With TASK, we obtain for sodium hydrosulfide (I4mm, no. 107) a calculated band gap of 5.13 eV.

Calculations on CuCdAlTe3 (Cm, no. 8) with DFT-HSE06 yield a calculated band gap of 1.47 eV.